Q: What does DFT (r2SCAN) give for a sheet of SnSe (remark: doubtful: it relaxed to a cell whose proportions differ from the given one's by over 8%)?
A: The lowest q = 0 optical phonon frequency ν_opt (minus sign if imaginary) is 51.59 cm^-1.